- Si dangling bond (three C back bonds) near the interface of SiO2 with the polar faces of 4H-SiC, 0.8 Å into the 4H-SiC from interface 1, the Si face, (0001), of 4H-SiC against SiO2, total charge 0, reaction: Si• + NH3 → Si-NH2 + H: HISS (remark: one path at one site in one model; an end point may not be fully relaxed; more than one step, with one saddle converged; the path dips below its start; not checked against measurements) activation barrier in the forward direction 2.34 eV
- InGaZnO4 (amorphous, quench rate = 3 K/ps), O atom (neighbours Ga at 1.83 Å (which has 4 O), Zn at 1.89 Å (4 O), Ga at 2.00 Å (4 O), In at 2.65 Å (6 O); 2.06 Å from the defect) at an O vacancy (charge +2; the missing O was bonded to 2 Ga and 1 Zn; nearest metals Ga at 1.9 Å, Zn at 1.9 Å, Ga at 2.0 Å, Zn at 3.2 Å and Zn at 3.3 Å), 1 eV broadening, energies calibrated against the measured ZnO peak: r2SCAN with half a core hole (remark: not checked against measurements; a learned potential made the glass) O K-edge σ_abs at peak 1 of 2 1.22 Mb, absolute height of the 2nd of 2 peaks in the oxygen K-edge absorption spectrum 0.45 Mb